| formula | space group | functional | result |
|---|---|---|---|
| C10H18O5 | C2, #5 | r2SCAN+rVV10 shifted to the HSE06 gap | refractive index at long wavelengths 1.57; electronic permittivity 2.46; refractive index at 589 nm 1.58; birefringence at long wavelengths 0.034; birefringence at 589 nm 0.035; Abbe number 76 |
| C4H5LiO2 | C2/c, #15 | HSE06 | calculated least direct gap 5.19 eV; calculated band gap with spin-orbit coupling 5.02 eV |
| RhBaGe3 | I4mm, #107 | r²SCAN | plasma frequency 3.96 eV; rms Fermi velocity 6.07 ×10⁵ m/s; resistivity times mean free path 20.3 ×10⁻¹⁶ Ω m²; lowest plasma frequency 3.81 eV; highest plasma frequency 4.25 eV; resistivity times mean free path along best axis 16.6 ×10⁻¹⁶ Ω m² |
| C7H6Cl2O3S | P-1, #2 | r2SCAN+rVV10 | electrons per atom (filled shells, S 3p) 4.0; band centre from the valence band top (filled shells, S 3p) -2.20 eV; electrons per atom (filled shells, Cl 3p) 5.1; band centre from the valence band top (filled shells, Cl 3p) -3.40 eV |